{"formula": "PdPtAu", "sg": "Pmma", "xc": "r2SCAN", "centre of the filled Au d states [eV]": -3.98}
{"formula": "cubic Pd2AuHg", "sg": "Fm-3m, #225", "xc": "PBE", "centre of the filled Au d states [eV]": -3.71}